orthorhombic BaPb2F6 (Pnma) by r²SCAN+U => V/N 17 Å3/atom
monoclinic W3TeS5 (C2/m) by r²SCAN => V/N 21 Å3/atom